GGA-PBEsol run on VWRu6 (No. 187), neutral W_{Ru} (site 2 of 2), 24 atoms per supercell finished: density of states within about 0.4 eV of the Fermi energy = 1.013 states/eV per atom
GGA-PBEsol run on CrFePd2Pt4 (No. 123) finished: density of states within about 0.4 eV of the Fermi energy = 1.214 states/eV per atom, degree of spin polarisation around EF = 12.28 %, largest on-site spin moment = 3.244 Bohr magnetons, energy relative to the composition-weighted average of CrFePt6 and CrFePd6 in their P4/mmm forms = -11.87 meV per atom
DFT-LDA run on Ag2Sn (C2/m), As substituting for Sn, 1 in 12 finished: density of states within about 0.4 eV of the Fermi energy = 0.327 states/eV per atom
r²SCAN+SOC run on Ca2BiSb (R3m), neutral Bi interstitial, 32-atom cell finished: density of states within about 0.4 eV of the Fermi energy = 0.306 states/eV per atom
GGA-PBEsol run on SrRh4P3 (No. 123) finished: density of states within about 0.4 eV of the Fermi energy = 0.375 states/eV per atom
GGA-PBEsol run on Pt5SnSb (P4/mmm), neutral Pt vacancy (12-fold site), 28-atom cell finished: density of states within about 0.4 eV of the Fermi energy = 0.348 states/eV per atom
r²SCAN run on Nb4Ru (No. 2) finished: density of states within about 0.4 eV of the Fermi energy = 0.743 states/eV per atom
HSE run on La2Au4GaGe3 (No. 21), As_{Ge} (4-fold site), 1/9 substitution finished: density of states within about 0.4 eV of the Fermi energy = 0.292 states/eV per atom
r²SCAN run on ordered Zr0.5Ti1.5CoGe (No. 6) finished: density of states within about 0.4 eV of the Fermi energy = 0.738 states/eV per atom
MS-PBEl run on ZrNbW4 (F-43m), neutral W vacancy, 24-atom cell finished: density of states within about 0.4 eV of the Fermi energy = 0.646 states/eV per atom
HSE run on BaPd2Al5 (No. 71), neutral H_{i}, 32 atoms per supercell finished: density of states within about 0.4 eV of the Fermi energy = 0.259 states/eV per atom
v2-sregTM run on C15 ZrCo2 (No. 227) finished: density of states within about 0.4 eV of the Fermi energy = 1.252 states/eV per atom
WC run on B20 NiSi (No. 198), Sn_{Ni}, 1/16 substitution finished: density of states within about 0.4 eV of the Fermi energy = 0.362 states/eV per atom
DFT-LDA run on Ba2PdAu3Zn4 (P-4m2), Hg substituting for Au (4-fold site), 1 in 12 finished: density of states within about 0.4 eV of the Fermi energy = 0.483 states/eV per atom
r²SCAN+rVV10 run on TiNi3Ge2 (No. 194), Si_{Ge}, 1/12 substitution finished: density of states within about 0.4 eV of the Fermi energy = 0.673 states/eV per atom
HSE run on Y2RuIr3Si4 (No. 115), Sn_{Si} (site 2 of 3), 1/16 substitution finished: density of states within about 0.4 eV of the Fermi energy = 0.381 states/eV per atom
HISS run on LaIr2GaGe (No. 129) finished: density of states within about 0.4 eV of the Fermi energy = 0.441 states/eV per atom
HSE run on Sr2Rh4Sn3Bi (No. 115) finished: density of states within about 0.4 eV of the Fermi energy = 0.453 states/eV per atom
r²SCAN run on VMoO5 (No. 85), Au_{Mo}, 1/4 substitution finished: density of states within about 0.4 eV of the Fermi energy = 0.042 states/eV per atom, degree of spin polarisation around EF = -2.73 %, total spin magnetic moment of the cell = 1 Bohr magnetons, largest on-site spin moment = 0.524 Bohr magnetons
GGA-PBEsol run on MoSi2-type Ti2Pd (No. 139), La_{Ti}, with 25% lanthanum finished: density of states within about 0.4 eV of the Fermi energy = 1.152 states/eV per atom
r²SCAN run on WMo3C4 (Pmn21) finished: density of states within about 0.4 eV of the Fermi energy = 0.194 states/eV per atom
r²SCAN run on MgScSe2 (No. 164) finished: density of states within about 0.4 eV of the Fermi energy = 0.342 states/eV per atom
optB86b-vdW run on Mg6Sn5Bi (No. 12), Zn_{Sn} (site 3 of 3), 1/10 substitution finished: density of states within about 0.4 eV of the Fermi energy = 0.397 states/eV per atom
GGA-PBEsol run on TaRuCoGa (No. 216), neutral Ga_{Ru}, 32 atoms per supercell finished: density of states within about 0.4 eV of the Fermi energy = 0.601 states/eV per atom, degree of spin polarisation around EF = 25.13 %, total spin magnetic moment of the cell = 7.197 Bohr magnetons, largest on-site spin moment = 1.010 Bohr magnetons
r²SCAN run on Nb6FeSn2 (No. 157), Pb_{Sn}, 1/6 substitution finished: density of states within about 0.4 eV of the Fermi energy = 0.726 states/eV per atom
MVS run on La3YSb4 (No. 65) finished: density of states within about 0.4 eV of the Fermi energy = 0.081 states/eV per atom
r²SCAN run on CuGaSn2O6 (No. 146), Bi_{Sn} (site 2 of 2), 1/8 substitution finished: density of states within about 0.4 eV of the Fermi energy = 0.439 states/eV per atom
HSE run on Ti2InN (P63/mmc), Sn substituting for Ti, 1 in 16 finished: density of states within about 0.4 eV of the Fermi energy = 0.360 states/eV per atom
r²SCAN+rVV10 run on TaAuZn2 (No. 65) finished: density of states within about 0.4 eV of the Fermi energy = 0.342 states/eV per atom
SCAN run on WReSe2S2, two-dimensional structure finished: density of states within about 0.4 eV of the Fermi energy = 0.386 states/eV per atom
r²SCAN run on CaMo2O4 (No. 63), neutral O_{i}, 42 atoms per supercell finished: density of states within about 0.4 eV of the Fermi energy = 0.270 states/eV per atom
r²SCAN+SOC run on B₆C (R3̄m), substitutional Zn impurity at the B site (next to 1 C), 1 of 48 replaced finished: density of states within about 0.4 eV of the Fermi energy = 0.119 states/eV per atom